crystal  system  theory  remark  minimum nickel–germanium separation r$_{min}$ [angstrom]  radial force constant of the shortest Ni–Ge pair [eV/Å²]  d(Ni–Ge) for the 2nd–4th nearest Ge atoms [angstrom]  radial force constant k$_{r}$ between Ni and each of the 2nd to 4th closest neighbouring Ge atoms [eV/Å²]
diamond-cubic Ge  nickel substitutional (Ni$_{\mathrm{Ge}}$), charge state q = 0  r²SCAN  rough, as its electronic state depends on the k-points  2.26  8.0  2.28  6.4